Crystal & Symmetry & Theory & Result \\
\hline
GaFeO$_4$ & P2$_1$/c, No. 14 & HSE06 & calculated least direct gap 1.13 eV; calculated band gap with spin-orbit coupling 1.12 eV \\
HfTi2N2 & Immm & r2SCAN & shear modulus 142 GPa; Young's modulus 348 GPa \\